PET-OMat-S (machine-learned potential) run on intermetallic Ni7Cu3 (C2/m) finished: incompressibility = 189 GPa
r2SCAN meta-GGA run on C2Cr4GeIn (P-6m2), neutral In interstitial (In_i), 32-atom cell, from the pure elements (remark: doubtful) finished: defect formation enthalpy ΔHf = 5.55 eV